Simulation summary

A neutral H interstitial in K2TaNbO6 [P4/mmm] (30-atom cell, from the pure elements) was studied in DFT (r2SCAN) (remark: doubtful: it includes the strain energy of another functional's geometry), where its E_f equals 0.74 eV. Within PBE+rVV10L, a freestanding sheet of 1T-HfS2 [P-3m1, no. 164] (4 layers) is found to have a calculated E_g of 1.17 eV. In the lab, bulk HfS2 (P-3m1) shows a band gap of 1.96 eV (indirect).